DFT results

compound; space group; case; functional; A_iso(¹³C) [MHz]; b(¹³C) (where A∥ = a + 2b) [MHz]; Voronoi spin population of the atom [electrons]
C; Fd-3m; Ge on C's site next to O on C's site, charge -1, spin 1/2, about C1 symmetry, nucleus: C with 3 C at 1.48 to 1.49 Å, with the most spin; DD-PBE0 on HSE06 geometries; 149; 71.7; 0.599
4H-SiC; P63mc; S on C's site next to S on C's site, 4H polytype, charge +1, spin 1/2, on the hexagonal site of C and the quasi-cubic site of C, about Cs symmetry, nucleus: C with 4 Si at 1.84 to 1.89 Å, 1.86 Å from the atom with the most spin, mean of 2 alike; DD-PBE0 on HSE06 geometries; 24.8; 1.40; 0.026